Formula  System  Functional  Remark  Result
interstitial C at the coincidence interface of tetragonal MoSi2(110) with Ti(0001)  0.71 nm² of interface per solute atom, supercell with 4:9 surface cells, rotation angle 0.1°, in-plane strains in Ti of 2.8% and 2.5%  r2SCAN meta-GGA  not checked against measurements; an idealized interface, with no sites tried inside the Ti  segregation energy from an interstitial site in bulk MoSi2 (negative if bound) (most stable site) -5.36 eV
interstitial B segregated to the (103)[010] STGB of C11b-structured MoSi2  areal solute density 1/0.99 nm⁻²  r2SCAN meta-GGA  not checked against measurements  segregation energy from an interstitial site in bulk MoSi2 (negative if bound) (most stable site) -0.90 eV
interstitial B at the coincidence interface of tetragonal MoSi2(110) with β-Si3N4(0001)  lowest-energy interstitial site, 1 solute per 0.53 nm², 3:1 surface-cell coincidence, twist 29.9°, Si3N4 strain 3.1% and 2.8%  r2SCAN meta-GGA  not checked against measurements; an idealized interface, with no sites tried inside the Si3N4  segregation energy from an interstitial site in bulk MoSi2 (negative if bound) -3.33 eV
B in an interstice of the coincidence-type interphase boundary between (110)-oriented tetragonal MoSi2 and (0001)-oriented, Ta-terminated WC-type TaN  one impurity atom per 0.71 nm², near-coincidence match of 4:9 surface cells, in-plane rotation 0.1°, misfit accommodated by straining TaN 2.8% and 2.5%  RPBE  not checked against measurements; an idealized interface, with no sites tried inside the TaN  segregation energy from an interstitial site in bulk MoSi2 (negative if bound) (most stable site) -2.08 eV